r2SCAN gives Pd2S (P42/nnm) an E_f of -0.1 eV per atom.